Ga2O3 in the amorphous phase, Ga atom (bonded to 5 O; 3.96 Å from the defect) at interstitial H (charge -1; as a hydroxyl; nearest metals Ga at 2.3 Å, Ga at 2.3 Å, Ga at 2.4 Å, Ga at 2.5 Å and Ga at 2.9 Å)
functional: r2SCAN meta-GGA
remark: not checked against measurements; a learned potential made the glass; metals trap two of the electrons; includes a lasting rearrangement of the glass; without the cell's charged background, about 0.2 eV higher per unit of positive charge; with the core hole its sign may differ
initial-state Ga 1s binding energy relative to the average for gallium in the defect-free film: 0.23 eV
initial-state ΔBE(Ga 1s) vs. the same atom without the defect: 0.05 eV

reaction Si3H8* → SiH3SiHSiH3* + H* on Si-terminated C54-TiSi2(111) precovered with 3.9 (Cp) per nm², cell cross-section 1.82 nm^2
functional: optB88-vdW//rev-vdW-DF2
remark: the same calculation in rev-vdW-DF2 missed its lab check on clean surfaces' barriers; the layer has a lower arrangement that the search missed; the surface itself rearranges; the layer rearranges into a higher form than its reference, and a lower one may exist; the barrier may be too low, as DFT didn't follow the whole path; the clean surface was searched harder than the layer; it binds differently on the clean surface; the clean surface's cell may differ in width; the clean surface's value is doubtful
coverage-induced shift of the transition-state energy from its clean-surface value, both relative to the gas phase: 2.19 eV

monoclinic HfO2 (P21/c) with compensating vacancies on 3.12% of the O sites and 12.5 cat.% Y successively filling adjacent cation planes perpendicular to the b axis of the polar phase, Hf28Y4O62 cell at its equilibrium lattice parameters
functional: r²SCAN+rVV10
effective coordination number of Y: 6.1
mean bond length of yttrium atoms: 2.233 Å
effective coordination number of Hf: 6.6
mean bond length of hafnium atoms: 2.124 Å
effective coordination number of O: 3.4
mean bond length of oxygen atoms: 2.134 Å

the reaction NiCl2* → NiCl* + Cl* on Si-terminated NiSi2(111) precovered with 6.1 I per nm², 1.15 nm² cell
functional: harmonic transition-state theory on RPBE//rev-vdW-DF2
remark: a bond is so stretched that an adsorbate may be little more than its pieces; further bonds break past the saddle
log10 of the forward rate constant in s⁻¹ at 200 °C: 11.2
log10 of the forward rate constant in s⁻¹ at 300 °C: 11.4
log10 of the forward rate constant in s⁻¹ at 400 °C: 11.5

second intermediate of Si-N bond breaking in the aqueous etching of SiBN by HF (modeled with the SiF3-NHBH2 cluster), 3 further explicit waters, etchant at 1 mol/L, associative path; at this point: adduct
functional: ωB97M-V/SMD//B3LYP-D4
Wiberg bond index (WBI) for the Si-N bond to the departing group: 0.39
IAO net charge q(Si) of the central atom: 2.09 e
partial charge on the leaving nitrogen from intrinsic atomic orbital analysis: -0.84 e

a-In–Ga–Zn–O with cation ratio In:Ga:Zn = 1:1:2, O atom (bonded to 1 In and 2 Zn; 2.48 Å from the defect) at an O vacancy (charge +2; the missing O was bonded to 2 In and 2 Zn; nearest metals Zn at 2.3 Å, In at 2.3 Å, In at 2.4 Å, Zn at 2.9 Å and Zn at 3.2 Å)
functional: r2SCAN meta-GGA
remark: such values missed their lab check; a learned potential made the glass; includes a lasting rearrangement of the glass
C_Q (e²qQ/h) of ¹⁷O: -4.29 MHz
EFG tensor asymmetry: 0.30

sphalerite (zinc sulfide), Au_Zn, charge -1, atom: Zn with 4 S at 2.28 to 2.35 Å, 3.8 Å from the defect
functional: r²SCAN ΔSCF
remark: such values missed their lab check, which had only other elements
Zn 2p binding energy shift with respect to the pristine bulk: -0.49 eV
initial-state component of the zinc 2p XPS chemical shift, referenced to the defect-free host: -0.46 eV
screening contribution to the Zn 2p binding-energy shift with respect to the pristine crystal: -0.03 eV

amorphous indium gallium oxide with an atomic In:Ga ratio of 1:2, Ga atom (bonded to 4 O; 3.60 Å from the defect) at interstitial H (charge -1; as H on metal; nearest metals Ga at 1.8 Å, In at 2.0 Å, In at 2.1 Å, Ga at 3.0 Å and Ga at 3.6 Å)
functional: r2SCAN meta-GGA
remark: not checked against measurements; a learned potential made the glass; usually not the lowest form at this charge; without the cell's charged background, about 0.2 eV higher per unit of positive charge; with the core hole its sign may differ
initial-state Ga 1s binding energy relative to the average for gallium in the defect-free film: 0.10 eV
initial-state ΔBE(Ga 1s) vs. the same atom without the defect: -0.18 eV

IGZO (P2/m), Sn_Ga-Li_Zn associate, cation-ordered cell, M = 1 μB at charge +1, M = 0 μB at charge 0
functional: HSE06 hybrid DFT
remark: the carrier changes its orbital on the way; such barriers missed their lab check, and real ones can be far lower
classical barrier to electron trapping by the defect in charge state +1, from configuration-coordinate curves: 0.48 eV

Rh2Si (Pnma), (100) face, Co2Si-type structure, axes b < a < c, 16.4 Å slab, relaxed in the 1×1 cell, cut between atomic planes 0.72 Å apart, with Rh outermost on both sides, on one of the slab's two faces, for the Rh atom 0.94 Å below the outermost atom
functional: r2SCAN meta-GGA
outward relaxation relative to the bulk-terminated position: 0.03 Å
in-plane displacement from the bulk position: 0.06 Å
partial charge from Bader analysis: -0.57 e
shortest Rh-Si interatomic distance: 2.395 Å

HF* + O* → OH* + F* on Pt(111)
functional: rev-vdW-DF2
breaking F-H bond distance at the TS: 1.08 Å
dTS(H-O), forming bond: 1.33 Å
magnitude of the imaginary frequency at the transition state in the rigid-slab approximation: 258 cm^-1
Bader charge on the adsorbate in the transition state (net): -0.82 e
ZPE correction to Ea,fwd: -0.01 eV

cubic Sc2O3 (Ia-3), F on O's site next to Mg on Sc's site, charge 0, on the Sc site with 6 O at 2.12 Å, atom: Mg with 5 O at 2.04 to 2.11 Å and 1 F at 2.20 Å, part of the defect
functional: r2SCAN meta-GGA
ground-state q_Bader(Mg): 1.70 e

ligand redistribution SiF4(g) + SiH2Cl2(g) → SiHF3(g) + SiHCl2F(g)
functional: PW6B95-D3(BJ)//ωB97X-D3(BJ)
remark: not checked against measurements
activation enthalpy at 298 K relative to the separated reactants on the singlet surface: 161.0 kJ mol⁻¹

a 6-atom Au cluster on hydroxylated monoclinic HfO2(-111), with 2.3 terminal OH and 2.3 bridging OH per nm², lowest flat-lying form
functional: r²SCAN+rVV10
remark: the flat form isn't level
shortest Au-Au bond length in the cluster: 2.55 Å
shortest interatomic distance to O in the surface: 2.17 Å
Bader charge transfer from the cluster to the support (positive when the cluster loses electrons): -0.22 e
net spin magnetisation of the cluster by Hirshfeld partitioning: 0.0 Bohr magnetons
E_adh, frozen free-cluster reference (positive = bound): 5.44 eV

reaction Hf(N(CH3)2)3(NH3)* → Hf(N(CH3)2)2(NH3)* + N(CH3)2* on Hf/N-terminated HfN(100)
functional: harmonic transition-state theory on optB88-vdW//rev-vdW-DF2
remark: the same calculation in rev-vdW-DF2 missed its lab check on barriers
log10 of the forward rate constant in s⁻¹ at 200 °C: 7.9
log10 of the forward rate constant in s⁻¹ at 300 °C: 9.0
log10 of the forward rate constant in s⁻¹ at 400 °C: 9.8
log10 of the site-normalized backward rate constant in s⁻¹ at unit coverages, 300 °C: 2.7

Ta(CH3O)5(NH)* dissociation into Ta(CH3O)5* + NH* on the nitrogen-terminated (10-11) surface of ε-TaN
functional: rev-vdW-DF2
remark: this method puts whole depositions too far uphill
reaction energy E_rxn, non-interacting separate adsorbates: -0.94 eV